Computed values

We ran r2SCAN+rVV10, from the Fermi surface on Cs3Pt2Ge2Br in Cmcm and found that its mean plasma frequency is 2.43 eV.